Calculated properties

Compound; Functional; Remark; Energy of Ge in the substitutional position above its ground-state configuration there [eV]; Energy of the Ge–vacancy pair on the Rh lattice sites above the Ge ground-state configuration there [eV]
Ge diffusion in bulk fcc Rh; DFT-PBEsol; the same calculation in r2SCAN missed its lab check; 0.00; 1.81